Calculated properties

Crystal	Symmetry	Method	Compression modulus [GPa]
V6RhNi	Pm-3, No. 200	r²SCAN	223